Calculated properties

Compound  Case  Theory  Mean N-Mo bond length to the surface [Å]  Average Bader charge on each molecule's largest adsorbed fragment [e]  Shift in the slab cell's dipole moment on inhibitor coverage, relative to the uninhibited surface (positive end towards vacuum counted as positive) [e Å]
clean Mo(110)  full inhibitor layer of hexamethyldisilazane (bound by SiMe3(NHSiMe3) → SiC3H10N* + SiC3H9*), 1.54 nm² cell, 1.3 molecules per nm²  r2SCAN+rVV10  2.20  -0.63  1.14